Simulation summary

crystal & symmetry & system & method & remark & result \\
\hline
Ir(100) on a CoSi(100) substrate & - & - & r2SCAN+rVV10 & - & work of separation 4.89 J/m²; d_min (film–substrate) 2.26 angstrom; contact potential difference (CPD) 1.11 eV \\
Ta5N6(10-12) on tetragonal GeO2(101), lattice match 2 & - & - & r2SCAN+rVV10 with HSE06 band edges & this method failed a lab check: a barrier's change between two metals on one substrate & n-type Schottky barrier height 0.161 eV; p-type Schottky barrier height 3.59 eV \\
KF(100)/Cu2WS4(001) junction & - & - & r2SCAN+rVV10 with HSE06 band edges & - & E_v(KF) - E_v(Cu2WS4) -1.95 eV; E_c(KF) - E_c(Cu2WS4) 4.15 eV \\
Ni2Ta3Th(11-22) surface & P6/mmm & non-spin-polarized & r2SCAN & - & electron work function 3.87 eV \\